Computed values

compound; space group; method; magnetic moment [μB/atom]
rhombohedral TlTa(BO3)2; R-3c; DFT (r2SCAN); 0.0